According to r2SCAN+rVV10, the reaction O-WCl4* + SiH4 → O-WHCl3* + SiH3Cl (ligand swap with a co-reactant; following O-H* + WCl5 → O-WCl4* + HCl; the grafted W is bonded to one O and one OH of the surface) on hydroxylated (101) surface of α-cristobalite SiO2, 4.9 OH nm⁻², all single silanols (1.63 nm² cell) has a W-H distance at the transition state (a bond that the reaction forms) of 1.80 Å, a Si-Cl distance at the transition state (a bond that the reaction forms) of 2.38 Å, a H-Si distance at the transition state (a bond that the reaction breaks) of 1.70 Å, a W-Cl distance at the transition state (a bond that the reaction breaks) of 2.52 Å and a lower bound on the transition state's imaginary frequency of 202 cm-1.